Calculated properties

rev-vdW-DF2 gives Al(CH3CH(CH2)CH3)3 adsorbed on Al/Ni-terminated NiAl(110) precovered with 1.2 iPr-dad per nm² (1.64 nm² cell, iPr-dad: 1,4-diisopropyl-1,4-diazabutadiene) (remark: this method missed its lab check on clean surfaces) an adsorption energy, with more negative values meaning stronger binding of -0.87 eV.

rev-vdW-DF2 gives the band of the symmetric N-C stretch of CH3 bonded to N (mixed with the rock of CH3 bonded to N; the higher in wavenumber of 2 such; one mode per cell) at the reacting site after the step SiMe2(NMe2)2 → SiMe2(NMe2)* + NMe2* on clean α-Al2O3(0001) surface (1.4 nm² cell) (remark: not checked against measurements; other bonds also changed, which the equation doesn't show; the product may have lower forms) an infrared intensity per cell for polarization perpendicular to the surface of 45 km/mol.

r2SCAN ΔSCF on r2SCAN+rVV10 geometries predicts that a C atom (bonded to 3 H and C; C-C 1.52 Å) of intact adsorbed SiH3(NiPr2) on bare GaN(10-10) (coverage 1.01 per nm²) (remark: its lab check passed, but had no case like this; at best metastable, as a reacted form is lower) has a BE(C 1s) relative to E_vac of the surface prior to adsorption (single-line experimental calibration) of 290.04 eV.

r2SCAN ΔSCF on r2SCAN+rVV10 geometries gives a surface F atom (bonded to Al; 0.1 Å below the adsorbate-free surface's top heavy atom; one of 2 alike) beside intact adsorbed CO on AlN(0001), with three F for every four top Al atoms (coverage 1.00 per nm²) (remark: its lab check passed, but had no case like this; the slab has an unscreened polarization field; the slab's own field lowers the top's lines by roughly 0.55 eV against the substrate's; a bond of the surface opens) a BE(F 1s) relative to E_vac of the surface prior to adsorption (single-line experimental calibration) of 690.53 eV.

HSE06 predicts that a nearest-neighbor O_i–Si_Zr pair in monoclinic zirconium oxide [P2_1/c, monoclinic] (charge -1, spin 1/2, about C1 symmetry, nucleus: Zr with 7 O at 2.08 to 2.21 Å, 3.28 Å from the atom with the most spin) (remark: this charge is never the stable one; the isotropic part is numerically unsure by about 3 MHz; the isotropic part lacks core polarization) has a smallest-magnitude principal value of the ⁹¹Zr hyperfine tensor of 4.04 MHz, an A(⁹¹Zr) principal value (middle in magnitude) of 6.04 MHz and a zirconium-91 principal hyperfine coupling (largest in magnitude) of 6.43 MHz.

r2SCAN gives an O atom (bonded to 1 In, 1 Ga and 2 Zn at 1.88 to 2.14 Å) in amorphous In-Ga-Zn oxide (In:Ga:Zn = 1:3:6) (defect-free, quenched sample 5) (remark: such values missed their lab check; a learned potential made the glass) a C_Q(¹⁷O) of -3.12 MHz and a quadrupole asymmetry parameter η of 0.21.

rev-vdW-DF2 gives (CH3)2NNH2 adsorbed on Rh(111) precovered with 9.9 CO per nm² (1.01 nm² cell) a net charge of the adsorbed species by Bader analysis of 0.49 e, a ΔΦ_ads of -0.95 eV and a highest unscaled harmonic adsorbate frequency ω_max of 3276 cm^-1.

HSE06 on r2SCAN geometries predicts that an O atom (bonded to 3 In and 1 Zn at 2.07 to 2.31 Å) in amorphous In-Zn-O with In:Zn = 1:2 (defect-free, quenched sample 5) (remark: such values missed their lab check; a learned potential made the glass) has a C_Q(¹⁷O) of -2.64 MHz.

rev-vdW-DF2 on r2SCAN+rVV10 geometries predicts that an isolated B atom on free-standing pristine single-layer 1H-WS2 (remark: r2SCAN+rVV10 missed the one such barrier measured; bonds of the sheet break open; partly strain, at r2SCAN+rVV10's lattice constant) has an energy of the penetration transition state with respect to the isolated atom of -1.63 eV.

LDA predicts that Zn0.67Mg0.33O in the NaCl (B1) structure with 2.08% zirconium on the metal sites and compensating metal vacancies on 2.08% of them (stress-free, one quasi-random Zn30Mg16ZrO48 cell) (remark: the same calculation in HSE06 missed its lab check) has a calculated energy gap (counting any defect levels) of 1.93 eV.

r2SCAN gives a nearest-neighbor O_N–Al_Si pair in orthorhombic disilicon dinitride oxide [Cmc2_1, orthorhombic] (charge 0, atom: Al with 2 O at 1.69 to 1.88 Å and 2 N at 1.80 to 1.81 Å, part of the defect) a net Bader charge on Al in the ground state of 2.45 e.

RPBE//rev-vdW-DF2 gives the reaction Zr(CH3NCH2)* → Zr* + CH3NCH2* on Al-terminated D023-ZrAl3(110) an Ea from the adsorbed reactant of 1.11 eV.

r2SCAN gives an ordered alloy with Re substituting for 1 of 16 W atoms in wolfram [Im-3m, cubic] (neutral W15Re cell of symmetry Pm-3m, in tension along [100], other stresses relaxed) a volume strain εV in tension at ε = 13.6% of 4.7 %, a volume strain εV in tension at ε = 15% of 4.8 % and a volume strain εV in tension at ε = 17.5% of 4.9 %.

binary-encounter-Bethe (BEB) theory on Hartree-Fock orbitals with an ωB97M-V threshold predicts that gaseous GaMeF2 (name: difluoro(methyl)gallium) (remark: this method missed its lab check) has a maximum total electron-impact ionization cross section of 7.05 Å².

RPBE//r2SCAN+rVV10 gives the reaction N(surface) + 3/2 Br2(g) → 3 Br(surface) + 1/2 N2(g) on rearranged, initially bare β-Si3N4(0001) with 2.0 N/nm² each replaced by 3 Br (1.50 nm² cell) (remark: not checked against measurements; a rebuilt layer, which a real surface needn't reach; its edge-sharing tetrahedra may be unusually reactive) a cumulative average reaction energy up to this coverage, starting from zero of -6.48 eV.

r2SCAN on HSE06 geometries predicts that Al on Hf's site next to Al on Hf's site in HfO2 [Pca21] (charge -1, spin 1/2, about C1 symmetry, nucleus: Hf with 7 O at 2.05 to 2.31 Å, 3.56 Å from the atom with the most spin) (remark: this charge is never the stable one; the electron may be partly the host's own; the isotropic part lacks core polarization) has an A_iso(¹⁷⁷Hf) of -9.18 MHz and a dipolar ¹⁷⁷Hf hyperfine coupling constant T (A∥ = a_iso + 2T) of 0.42 MHz.